* CdO₃Zn₂(110) slab in #36, 10.1 Å thick: SevenNet-l3i5 (machine-learned potential) surface energy 0.8 J m-2
* Br₂CsTl in #166, Tlᵢ×, 28-atom host supercell: TM net μ_spin per cell 1 Bohr magnetons, largest local spin magnetic moment μ_spin 0.130 Bohr magnetons
* CHfRu₃ in #221, B_C, 1 out of 8: r2SCAN meta-GGA electronic DOS in a window of about ±0.4 eV centered on the Fermi energy 0.299 states/eV per atom
* AlCo₂Mn in #225, Cu_Co, doped with 6.25% copper: r2SCAN meta-GGA electronic DOS in a window of about ±0.4 eV centered on the Fermi energy 0.582 states/eV per atom, spin polarization near EF 27.59 %, net μ_spin per cell 34.58 Bohr magnetons, largest local spin magnetic moment μ_spin 3.033 Bohr magnetons